According to r2SCAN+D3, amorphous As60Te40 (remark: a learned potential made the glass) has an energy of formation (E_form) of 0.115 eV/atom.
According to r2SCAN+D3, amorphous Ge40As20S40 (remark: a learned potential made the glass) has an energy of formation (E_form) of -0.105 eV/atom.
At the r²SCAN level, amorphous La45Al40.5Si14.5 oxide (remark: a learned potential made the glass) shows an energy of formation (E_form) of -3.382 eV/atom.
At the r²SCAN level, a-Al2O3-MgO (molar ratio 37.9:62.1) (remark: a learned potential made the glass) shows an energy of formation (E_form) of -2.999 eV/atom.
According to r²SCAN, a-Al2O3-MgO-SiO2 (molar ratio 37:49.3:13.7) (remark: a learned potential made the glass) has an energy of formation (E_form) of -3.013 eV/atom.
According to r²SCAN, a-Al2O3-La2O3-SiO2 (molar ratio 43.9:31.6:24.6) (remark: a learned potential made the glass) has an energy of formation (E_form) of -3.346 eV/atom.
According to r2SCAN+D3, a-Se41.6Ge34Te24.4 (remark: a learned potential made the glass) has an energy of formation (E_form) of -0.0932 eV/atom.
At the r2SCAN+D3 level, a-S54.5As24Ge11.5Ga10 (remark: a learned potential made the glass) shows an energy of formation (E_form) of -0.257 eV/atom.
According to r²SCAN, a-Al2O3-SiO2-Y2O3 (molar ratio 57.4:36.1:6.6) (remark: a learned potential made the glass) has an energy of formation (E_form) of -3.128 eV/atom.
According to r2SCAN+D3, a-S40Ge34Ga15Si11 (remark: a learned potential made the glass) has an energy of formation (E_form) of -0.245 eV/atom.
At the r²SCAN level, amorphous Al40.5La36Si16.5Ta7 oxide (remark: a learned potential made the glass) shows an energy of formation (E_form) of -3.328 eV/atom.
At the r²SCAN level, a-La2O3-Al2O3-SiO2 (molar ratio 42:26.1:31.9) (remark: a learned potential made the glass) shows an energy of formation (E_form) of -3.406 eV/atom.